Computed values

formula & case & functional & remark & peak cross-section of the O K-edge absorption (1st of 3 peaks) [Mb] & peak cross-section of the O K-edge absorption (2nd of 3 peaks) [Mb] & peak cross-section of the O K-edge absorption (3rd of 3 peaks) [Mb] \\
\hline
non-crystalline InGaZnO$_4$ & O atom (neighbours Ga at 1.93 Å (which has 5 O), In at 2.16 Å (6 O), In at 2.20 Å (6 O)), quenched, defect-free, sample ID 4, 1 eV broadening applied, energy calibrant: measured ZnO peak & r²SCAN with a full core hole & not checked against measurements; a learned potential made the glass & 1.22 & 0.68 & 0.65 \\